the reaction CCHCHC(O)CCHCHC* → CCHCHCO* + CCHCHC* on Pt(111) was studied in r2SCAN+rVV10//rev-vdW-DF2 (remark: not checked against measurements), where its reaction energy at infinite separation of the adsorbed species equals -0.54 eV.

Within rev-vdW-DF2, an individual gallium adatom on the surface of monolayer 1T-ZrS2 (remark: the same calculation in r2SCAN+rVV10 missed its lab check on barriers) is found to have an E_d (hopping, easiest direction) of 0.129 eV.

the protolytic elimination of HCl from InCl2F + HF to form InClF2 in the gas phase was studied in PBE0-D3(BJ)//ωB97X-D3(BJ), where its Δ_rH(298 K) equals 61.1 kJ/mol.

A surface Hf atom (bonded to 4 O and 2 F, and to F of the adsorbate; 0.9 Å below the adsorbate-free surface's top heavy atom) beside reacted MoF6 (split into F5Mo (on Hf and O) and F (on Hf)) on fluorinated (001) surface of monoclinic HfO2 with a bridging F coverage of 7.6 nm⁻² (adsorbate coverage of 0.95 per nm²) was studied in r2SCAN ΔSCF on r2SCAN+rVV10 geometries (remark: its lab check passed, but had no case like this; one of several forms of this termination; the surface is metastable, as it has a lower form; other products may be lower; less sure for a transition metal in a compound), where its E_B(Hf 4f7/2) − E_B(substrate Hf 4f7/2) equals 0.75 eV, its initial-state part of BE(Hf 4f7/2) − BE(substrate Hf 4f7/2) equals 0.34 eV and its final-state contribution to the Hf 4f7/2 core-level shift relative to the substrate peak equals 0.41 eV.

a free-standing (110) film of 4 cation layers cut from rutile (P42/mnm) GeO2 (2×1 cell, with 4 HF taken up on each face per 36 Å² cell) was studied in one-shot HSE06 on r2SCAN+rVV10 orbitals and geometries (remark: not checked against measurements), where its surface energy (mean of both faces, relative to the crystal and free HF at 0 K) equals -0.7 J/m2, its energy relative to bulk rutile (P42/mnm) and isolated HF at 0 K equals -187.3 meV per cation and its ΔE_ads per HF vs. the bare slab (exothermic if negative) equals -0.949 eV.

Cr migration by the vacancy mechanism in Zr [P63/mmc] (on Zr's site, paired with a vacancy of Zr) was studied in r2SCAN meta-GGA, where its magnetic moment of Cr at the transition state equals 3.86 Bohr magnetons, its relaxation volume ΔV_rel at the transition state equals -14.4 Å^3 and its minimum Cr-Zr distance at the transition state equals 2.68 Å.

Within HISS, interstitial carbon near the 4H-SiC(11-20)/SiO2 interface (within the a-SiO2 film, 4.6 Å away from interface no. 2, (1 O, 1 Si)-coordinated at net charge +2, (1 O, 2 Si)-coordinated at net charge -2) (remark: one site in one model; includes a wider rearrangement of the stack; its rebonding leaves an atom further out short of a bond; not converged with the cell's size; the same calculation in HSE06 missed its lab check) is found to have an effective correlation energy U (negative for negative-U behavior), charge state +1 of -1.49 eV.

a single molybdenum adatom on Al(111) whose surface layer is a quarter Cu was studied in DFT (PBEsol) (remark: not checked against measurements; the search for paths was incomplete; the adatom is metastable, as it's lower once it enters or rearranges the surface; it may sink or react before it hops; a saddle lies slightly off the traced path; the adatom is partly embedded, or the surface buckles under it; functionals disagree on its spin; the added element's arrangement is assumed), where its E_d (hopping, easiest direction) equals 1.696 eV and its activation energy for adatom exchange with a surface atom equals 0.004 eV.

Within PBEsol ΔSCF on HSE06 geometries, an O atom (bonded to 2 Si at 1.60 to 1.68 Å with an angle of 137°; 1.6 Å from the defect's centre; 0.2 Å into the Si from the interface) at a Si dangling bond (backed by two Si and one O) (charge +1; 1.1 Å into the Si from the interface) in a stack of HfSiO4 on (001)-oriented Si (remark: atoms' shifts narrowly missed their lab check; one small model of the interface) is found to have an O 1s BE shift vs. the same atom without the defect of 0.28 eV, an O 1s binding-energy shift excluding final-state screening, vs. the same atom with no defect of 0.53 eV and a final-state component of the O 1s CLS vs. the same atom in the defect-free cell of -0.25 eV.

Within DD-PBE0 on HSE06 geometries, Sc on Si's site next to interstitial C in 4H-SiC [P63mc] (4H polytype, charge 0, spin 1/2, on the quasi-cubic site of Si, about Cs symmetry) is found to have a spin population summed over all C atoms of 0.70 electrons, a spin population summed over all Sc atoms of 0.15 electrons and a spin population summed over all Si atoms of 0.15 electrons.

Within PBE0-D3(BJ)/SMD//B3LYP-D4, HF2⁻ attack on a WO2(OH)-OWO2OH cluster representing WO3 with W–O bond rupture in aqueous medium (with 6 more explicit water molecules and 1 mol dm⁻³ etchant, entering group attaches to the metal first, not the most favourable route found) (remark: this method missed its lab check; the metal has fewer neighbors than in many solids, so may react far more easily than its film; the metal may hold too few waters; ωB97M-V's barriers on metals are below measured ones; forms with a further bridge, which can be much lower, were left out) is found to have a Gibbs free energy of activation ΔG‡ at 25 °C for the greatest climb from the reactants or any previously reached minimum of 52.8 kJ/mol.

Within DD-PBE0 on HSE06 geometries, the complex formed by a lithium atom occupying an aluminum lattice site and a boron atom occupying an aluminum lattice site in wurtzite AlN [P63mc] (q = 0, S = 1, approximate C1 symmetry) is found to have a spin population summed over all Al atoms of 0.01 electrons, a spin population summed over all B atoms of -0.01 electrons, a spin population summed over all Li atoms of 0.06 electrons and a spin population summed over all N atoms of 1.95 electrons.

Within r2SCAN+rVV10, a surface N atom (bonded to 4 Si; 1.9 Å below the adsorbate-free surface's top heavy atom; one of 2 alike) beside reacted AlCl3 (split into AlCl (on N) and 2 × Cl (on Si)) on clean β-Si3N4(10-10) surface (adsorbate coverage of 0.76 per nm²) (remark: other products may be lower) is found to have a shortest N–Si bond length of 1.83 Å and a longest N–Si bond length of 2.14 Å.

a free-standing TiO2(110) thin film (rutile, P42/mnm, 6 cation layers) (2×1 cell with bare faces: 1 Zr substituted for Ti, 38 Å² cell, dopants in the central layers) was studied in r2SCAN+rVV10 (remark: not checked against measurements; the k-mesh can miss a band edge), where its ionization energy (IE) on the side with the higher vacuum energy equals 7.72 eV, its ionisation energy on the lower-vacuum-level side equals 7.51 eV, its electron affinity E_ea of the termination with the higher vacuum energy equals 5.45 eV, its EA (lower-vacuum-level face) equals 5.23 eV and its calculated band-gap energy (counting any surface states) equals 2.3 eV.

Within r2SCAN+rVV10, SiH2(NEt2)2 adsorbed on bare TiN(111), ending in Ti (non-dissociative adsorption, θ = 0.68 nm⁻²) (remark: this method missed its lab check; the slab's magnetism is unchecked; the slab's magnetism is probably much exaggerated; at best metastable, as a reacted form is lower in r2SCAN+rVV10) is found to have an E_ads (negative for stable adsorption) of -3.51 eV.

One impact of a neutral 25 eV Ar atom on α-cristobalite SiO2(101) with 4.9 single silanols per nm², after adding 2.5 HCl per nm² (incident along the normal, on a line that passes 1.64 Å from O 0.3 Å below the top and 1.97 Å from H at the top, slab at 0 K, at the moment of the greatest force on the projectile) was studied in r2SCAN molecular dynamics (remark: one trajectory, not a mean), where its instantaneous force on the projectile equals 26.4 eV/Å, its projectile–nearest Si distance equals 1.71 Å and its projectile position along the inward surface normal, with the highest host atom as zero equals 1.31 Å.

Within r2SCAN meta-GGA, an O atom (bonded to 3 Ga; 2.86 Å from the defect) at an O vacancy (charge +2; the missing O was bonded to 3 Ga; nearest metals Ga at 2.4 Å, Ga at 2.5 Å, Ga at 2.7 Å, Ga at 3.1 Å and Ga at 3.7 Å) in amorphous form of Ga2O3 (remark: such values missed their lab check; a learned potential made the glass; includes a lasting rearrangement of the glass) is found to have a nuclear quadrupole coupling constant C_Q of ¹⁷O of 6.16 MHz and an asymmetry parameter η of the electric field gradient tensor of 0.35.

the reaction Co(iPr-amd)2* → Co(iPr-amd)* + iPr-amd* on Co/Si-terminated CoSi2(110) (iPr-amd: N,N'-diisopropylacetamidinate) was studied in r2SCAN+rVV10//rev-vdW-DF2 (remark: this method puts whole depositions too far uphill; may be bound too weakly, as this method favours another spin), where its reaction energy at infinite separation of the adsorbed species equals -3.31 eV.

A Ga atom (bonded to 4 O at 1.83 to 1.94 Å) in indium gallium oxide (amorphous, 2 In per 1 Ga) (quenched structure 7, no defects) was studied in LAK on r2SCAN geometries (remark: such values missed their lab check; a learned potential made the glass), where its ⁷¹Ga quadrupolar coupling constant C_Q equals 29.6 MHz.

Within r2SCAN meta-GGA, a Zn atom (bonded to 4 O; 2.60 Å from the defect) at interstitial H (charge +1; as a hydroxyl; nearest metals Ga at 2.4 Å, Zn at 2.6 Å, Zn at 2.9 Å, Ga at 3.2 Å and Zn at 3.2 Å) in amorphous Ga-Zn oxide (Ga:Zn = 1:1) (remark: not checked against measurements; a learned potential made the glass; includes a lasting rearrangement of the glass; without the cell's charged background, about 0.2 eV higher per unit of positive charge; with the core hole its sign may differ) is found to have a Zn 1s binding energy shift without final-state effects, relative to the Zn average in the defect-free film of 0.22 eV and a Zn 1s binding energy shift in the initial-state approximation, relative to the same atom without the defect of -0.03 eV.

Within r2SCAN+rVV10//rev-vdW-DF2, the reaction AlCpCl* → Al(Cp)* + Cl* on Al/Ru-terminated RuAl(110) (remark: the same calculation in rev-vdW-DF2 missed its lab check; an adsorbate's ring lies on the surface, and has nearly left its metal; the slab's lower magnetic state isn't used) is found to have a reaction barrier measured from the adsorbed reactant of 0.46 eV.

InAlP2 (P-4m2) with Be on 12.5% of the In sites (1.4×10²¹ cm⁻³) (ordered alloy, periodic array of neutral dopants, at the undoped r2SCAN lattice, no spin-orbit coupling) was studied in r2SCAN meta-GGA (remark: the same calculation in HSE06 missed its lab check), where its calculated change in the gap between the host-like VBM and CBM on doping equals 0.024 eV.

the gas-phase protolysis Co(Me-amd)2 + HCOOH → Co(Me-amd)(HCOO) + HMe-amd (HMe-amd: N,N'-dimethylacetamidine, Me-amd: N,N'-dimethylacetamidinate) was studied in ωB97X-D3(BJ), where its length of the newly formed Co–O bond in the first product equals 2.08 Å, its Mayer bond index for the Co-O bond formed in the first product equals 0.91, its partial atomic charge (Hirshfeld) on Co in product 1 equals 0.43 e, its length of the newly formed H–N bond in the second product equals 1.00 Å and its Mayer bond order (MBO) of the newly formed H–N bond in the second product equals 0.97.

an intermediate of the gas-phase ligand exchange Ni(tmeda)Cl2 + AlI3 → Ni(tmeda)ClI + AlClI2 (triplet, with both the old and the new bonds; tmeda: tetramethylethylenediamine) was studied in PW6B95-D3(BJ)//ωB97X-D3(BJ) (remark: not checked against measurements), where its enthalpy change from the free reactants at 298 K equals -146.4 kJ/mol.

Within r2SCAN+rVV10, one Ta atom on substrate-free monolayer 1H-MoTe2 with an isolated O_Te point defect in the top Te sublayer (at the site of strongest binding) is found to have a closest Ta–Te distance of 2.75 Å.

Within HISS, interstitial N in monoclinic ZrO2 [P21/c] (net spin 1 μB at charge +4 and 0 μB at charge +3, in a metastable form at charge +3) (remark: one charge is never the lowest (negative U); the host also self-traps holes; such values missed their lab check) is found to have a Franck-Condon photoionization energy for hole release from charge +4 of 3.30 eV.

Within r2SCAN ΔSCF, an O atom (neighbours In at 2.08 Å (which has 5 O), Ga at 2.11 Å (5 O), In at 2.14 Å (5 O), Zn at 2.14 Å (4 O); 2.79 Å from the defect) at an O vacancy (charge +2; the missing O was bonded to 1 In, 1 Ga and 1 Zn; nearest metals Zn at 2.3 Å, In at 2.4 Å, Ga at 2.6 Å, In at 3.0 Å and In at 3.2 Å) in a-InGaZnO (In:Ga:Zn = 2:3:1) (remark: not checked against measurements; a learned potential made the glass; includes a lasting rearrangement of the glass; without the cell's charged background, about 0.2 eV higher per unit of positive charge) is found to have an O 1s core-level binding energy shift relative to the O average in the defect-free film of -0.02 eV.

Within optB88-vdW//rev-vdW-DF2, the reaction Ir(hfac)(CO)2* + H* → Ir(CO)2* + Hhfac* on Ir(211) (Hhfac: hexafluoroacetylacetone (enol), hfac: hexafluoroacetylacetonate) (remark: the same calculation in rev-vdW-DF2 missed its lab check; the path may rise further; only an estimate, as no saddle converged) is found to have an E_TS − E_IS, with the reactants adsorbed separately as the initial state of 1.28 eV.

an unsupported 6-cation-layer Hf0.5Zr0.5O2 (001) slab cleaved from the monoclinic P21/c phase (Hf and Zr in alternate planes, 2×1 cell, bare, doped with 1 Ta for Hf and 1 N for O per 53 Å² cell, dopants in the second cation layer at the face with the lower vacuum level before doping) was studied in LDA on r2SCAN+rVV10 geometries (remark: the same calculation in r2SCAN+rVV10 missed its lab check), where its segregation energy from the film center, negative if favorable equals -0.068 eV per Ta.

Within PBEsol on r2SCAN geometries, Li migration by the vacancy mechanism in W2C [P-31m] (on W's site, paired with a vacancy of W) (remark: not checked against measurements) is found to have a vacancy–solute binding energy, positive for attraction of 0.18 eV.

Within DFT (PBEsol), the close-packed steps, alternately of type A and type B, between (0001) terraces of hexagonal Co [P63/mmc] (stepped (01-14) surface, unreconstructed, one-layer-high steps alternating between two types, terraces 4.2 Å wide, Co coordinated 11-fold within 2.92 Å) is found to have an outward displacement from the bulk position normal to the vicinal surface of 0.04 Å, a mean bond-length relaxation (d − d_bulk)/d_bulk of -0.4 %, an ε_d − E_F (occupied states only) of -2.16 eV and a magnetic moment on the atom of 1.58 Bohr magnetons.

Within PBEsol ΔSCF on r2SCAN+rVV10 geometries, a surface S atom (bonded to Ge, and to Hf of the adsorbate; accepting an H bond from S; 0.1 Å below the adsorbate-free surface's top heavy atom) beside the adsorbed product of the step S-H* + HfCl4 → S-HfCl3* + HCl on Ge(100)-(2×1) with one SH and one H coadsorbed on each dimer in a non-alternating arrangement along the row (adsorbate coverage of 0.78 per nm²) (remark: its lab check passed, but had no case like this; the product may have lower forms) is found to have an E_B(S 2p3/2) (adsorbate-free surface E_vac = 0, calibrated to one experimental line) of 166.32 eV.